Computed values

GGA-PBEsol predicts that neutral S on the C site in V4C2PS in P-6m2 (32-atom simulation cell) has a DOS within ~0.4 eV of E_F of 0.640 states/eV per atom.

HSE predicts that a S atom occupying a N lattice site (3-fold site) in a sheet of W2N3 (substituted fraction x = 1/21) (remark: doubtful: the cell isn't fully relaxed) has an energy of substitution of -2.28 eV.